H-Si(110) surface with each top Si atom singly terminated, etch step (*Si)SiF3 + HF(g) + H2O(g) → *SiH + H2O(g) + SiF4(g) (HF breaking the last Si-Si back bond, with H2O as the proton's relay; once the site has reacted with 2 HF), 1.25 nm² cell; r2SCAN+rVV10 (remark: may include the relief of strain in an etched pit); Δμ per cell along the outward normal (final minus initial surface, any gaseous product removed): 0.16 e Å